Simulation summary

formula & case & theory & remark & ¹⁷O quadrupolar coupling constant C_Q [MHz] & asymmetry parameter η of the electric field gradient tensor \\
\hline
low-density amorphous InGaZnO4 (5.53 g/cm³) & O atom (neighbours Ga at 1.81 Å (which has 4 O), Ga at 1.83 Å (4 O), In at 2.26 Å (3 O); 2.77 Å from the defect) at an O vacancy holding one H (charge -1; as H on metal; the missing O was bonded to 4 In; nearest metals In at 1.9 Å, In at 2.0 Å, In at 2.5 Å, In at 2.7 Å and Ga at 3.6 Å) & r2SCAN meta-GGA & such values missed their lab check; a learned potential made the glass; metals trap two of the electrons, and in HSE06 such forms are almost never as stable as charge +1; includes a lasting rearrangement of the glass & 5.73 & 0.42 \\